Computed values

underdense amorphous InGaZnO₄ of density 4.75 g/cm³, Zn atom (bonded to 4 O at 1.88 to 2.13 Å), defect-free, quenched sample 3; HSE06 on r²SCAN geometries (remark: such values missed their lab check; a learned potential made the glass); quadrupole coupling C_Q of ⁶⁷Zn: -34.2 MHz